{"compound": "CsPdO6Br", "space_group": "P312, #149", "method": "PBEsol", "bulk modulus [GPa]": 57}
{"compound": "CrTi3C2N2", "space_group": "P3m1", "method": "MACE-MPA-0 (machine-learned potential)", "bulk modulus [GPa]": 263}